Calculated properties

Fe$_{3}$Mn$_{2}$ (Fmmm), -1.2% uniaxial strain along [010] / PBEsol / computed band-gap energy 0.00 eV
HgLi$_{2}$I$_{4}$ (P$\bar{4}$2m) / LDA / computed band-gap energy 1.47 eV